Calculated properties

Q: What does PBEsol on HSE06 geometries give for Ca on Ga's site next to interstitial H in beta-Ga2O3 (space group C2/m) (charge +1, spin 1/2, on the Ga site with 6 O at a mean 2.00 Å, about C1 symmetry)?
A: The net spin on all the Ca atoms is 0.00 electrons, the net spin on all the Ga atoms is -0.01 electrons, the net spin on all the H atoms is 0.00 electrons and the net spin on all the O atoms is 1.01 electrons.

Task: estimate the DD-PBE0 on HSE06 geometries result for the calcium–nitrogen complex (Ca_{Hf}–N_{O}) in baddeleyite-type hafnia (charge state 0, total spin 1/2, O site with CN = 3 (avg. O–Hf 2.08 Å), point group ≈ C1).
Answer: net spin on all the Ca atoms 0.03 electrons, net spin on all the Hf atoms 0.00 electrons, net spin on all the N atoms 0.71 electrons and net spin on all the O atoms 0.26 electrons